Calculated properties

Compound  System  Theory  Remark  Result
Cd on a H-terminated diamond (001) substrate  -  r2SCAN with HSE06 band edges  this method failed its lab check  n-type Schottky barrier 4.85 eV; p-type Schottky barrier 0.45 eV
Pnma GaO2H (100)/Pm-3m LaAlO3 (110) heterointerface  -  r2SCAN+rVV10 with HSE06 band edges  -  band offset VBM(GaO2H) − VBM(LaAlO3) -0.97 eV; band offset CBM(GaO2H) − CBM(LaAlO3) -0.32 eV
R-3m Ba3As2O8 (0001)/P21/c SrBiO3 (011) heterointerface  -  r2SCAN+rVV10 with HSE06 band edges  -  band offset VBM(Ba3As2O8) − VBM(SrBiO3) -2.52 eV; band offset CBM(Ba3As2O8) − CBM(SrBiO3) 2.66 eV
film of R-3m Bi4Se3 (0001) on Pmc21 AlGaN2 (100) [wurtzite (11-20)]  -  r2SCAN+rVV10  -  minimum atom–atom distance between film and substrate 2.65 Å; interfacial dipole energy -0.45 eV
phosphorus replacing silicon at the interface between NiSi(212) and Si(001)  1.69×10¹⁴ atoms/cm²  DFT-r2SCAN  a nearly equal site gives another shift; an idealized interface; this method failed its lab check  electron barrier change due to interface doping, Φ_Bn(doped) − Φ_Bn(clean) -0.14 eV
film of Pm-3m TiRu (100) on I-42d MgSiAs2 (101)  -  r2SCAN+rVV10  this method failed a lab check: work of separation  work of separation W_sep 3.29 J/m2
film of Pm-3n Mo3Si (100) on Pm-3m YMg (100)  -  r2SCAN+rVV10  -  work of separation W_sep 2.94 J/m2; minimum atom–atom distance between film and substrate 2.66 Å; work function difference (Mo3Si minus YMg) 1.06 eV
Ho on a GaSb (001) substrate  -  r2SCAN with HSE06 band edges  this method failed a lab check: a barrier's change between two contacts on one III–V crystal; this method failed a lab check: a barrier's change between two nitrides or other such compounds on Si or Ge; 4f levels left out  n-type Schottky barrier 0.15 eV; p-type Schottky barrier 0.39 eV
film of P4/mmm MnIr (110) on F-43m BN (110)  -  r2SCAN+rVV10  -  minimum atom–atom distance between film and substrate 1.93 Å; interfacial dipole energy -0.58 eV
P63/mmc Co (10-11) on an I4/mmm CaO2 (001) substrate  -  r2SCAN+rVV10 with HSE06 band edges  this method failed a lab check: a barrier's change between two metals on one substrate  n-type Schottky barrier 4.33 eV; p-type Schottky barrier 0.78 eV
film of R-3m YOF (0001) on Fm-3m Cu (111)  -  r2SCAN+rVV10  this method missed its lab check  bulk static ε_r of the film material along the surface normal 11.3; bulk ε_∞ of the film material along the surface normal 3.11
Au2Ga on an InGaP2 (001) substrate  -  r2SCAN with HSE06 band edges  this method failed its lab check  n-type Schottky barrier 1.03 eV; p-type Schottky barrier 0.70 eV
film of I-4 Ni3P (110) on R-3m Y2C (0001)  -  r2SCAN+rVV10  -  work of separation W_sep 3.15 J/m2; minimum atom–atom distance between film and substrate 2.66 Å; work function difference (Ni3P minus Y2C) 0.88 eV
2D heterostructure ZrSe2/MoSeTe  -  r2SCAN+rVV10 with HSE06 band edges  unreliable, as it has next to no gap  band offset CBM(ZrSe2) − CBM(MoSeTe) -1.313 eV
F-43m CuI (110)/I-42d CdSnP2 (110) heterointerface  -  r2SCAN+rVV10 with dielectric-dependent hybrid r2SCAN band edges  not checked against measurements  band offset VBM(CuI) − VBM(CdSnP2) -0.06 eV; band offset CBM(CuI) − CBM(CdSnP2) 1.59 eV
amorphous BeO on monolayer MoS2  -  DFT-r2SCAN  a learned potential made the glass; this method failed its lab check  mass density of the insulator 2.383 g cm⁻³; high-frequency dielectric constant of the insulator 2.650
film of crystalline V3Ta on a-Al2O3, with 7 interfacial O atoms per nm²  -  r2SCAN with HSE06 band edges  a learned potential made the glass; doubtful  p-type Schottky barrier 4.146 eV
film of crystalline Ti3ZrN4 on a-HfO2, with 2 interfacial O atoms per nm²  -  r2SCAN with HSE06 band edges  a learned potential made the glass; doubtful  p-type Schottky barrier 3.95 eV
a-In2O3 gate dielectric on GaN  -  r2SCAN with hybrid band edges  a learned potential made the glass  valence band offset (barrier for holes) 1.083 eV
film of P63/mmc Ti3Al (0001) on P63/mmc TaS2 (0001)  -  r2SCAN+rVV10  -  work of separation W_sep 3.02 J/m2; minimum atom–atom distance between film and substrate 2.31 Å; work function difference (Ti3Al minus TaS2) -1.77 eV
Mo(110) on Li2O(111) (antifluorite structure)  -  r2SCAN+rVV10  -  equilibrium interfacial distance d_0 2.57 Å
crystalline HfMo on amorphous HfO2 with 4.5 O/nm² between them  -  r2SCAN with HSE06 band edges  a learned potential made the glass; doubtful  p-type Schottky barrier 4.27 eV
P3121 BaZnO2 (01-12)/I-42d ZnGeAs2 (101) heterointerface  -  r2SCAN+rVV10 with HSE06 band edges  -  band offset VBM(BaZnO2) − VBM(ZnGeAs2) -3.11 eV; band offset CBM(BaZnO2) − CBM(ZnGeAs2) -0.15 eV
F-43m GaP (110)/F-43m BeTe (110) heterointerface  -  DFT-HSE06  -  band offset VBM(GaP) − VBM(BeTe) -0.41 eV
P63/mmc Ti3Al (10-10) on a Fm-3m ScN (100) substrate  -  r2SCAN+rVV10 with HSE06 band edges  this method failed a lab check: a barrier's change between two metals on one substrate  n-type Schottky barrier -0.09 eV; p-type Schottky barrier 1.01 eV
crystalline Ru3Pt on amorphous ZrO2 with 2 O/nm² between them  -  DFT-r2SCAN  a learned potential made the glass; this method failed its lab check  effective metal work function 5.224 eV
film of P63/mmc Ti2AlN (10-10) on F-43m GaSb (110)  -  r2SCAN+rVV10  -  minimum atom–atom distance between film and substrate 2.54 Å; interfacial dipole energy -0.40 eV
Fm-3m Cu(110) on I-42d CuInSe2(110)  -  r2SCAN+rVV10  -  minimum atom–atom distance between film and substrate 2.31 Å; interfacial dipole energy -0.19 eV
Re (0001)/Ta2C (0001) interface  -  r2SCAN+rVV10  -  work of separation W_sep 5.76 J/m2; work of adhesion (capped at twice the metal surface energy) 5.76 J/m2; contact angle 37 degrees; equilibrium interfacial distance d_0 2.37 Å
C49-TiSi2 on Si(111), with segregated Sn  -  DFT-r2SCAN  -  specific interface energy γ_i 1.39 J/m2
film of Fd-3m LaMg2 (111) on P63/mmc MoTe2 (0001)  -  r2SCAN+rVV10  -  minimum atom–atom distance between film and substrate 3.19 Å; interfacial dipole energy -1.10 eV
Sb2Te2Se on SnS2  -  r2SCAN+rVV10 with HSE06 band edges  -  band offset CBM(Sb2Te2Se) − CBM(SnS2) 0.334 eV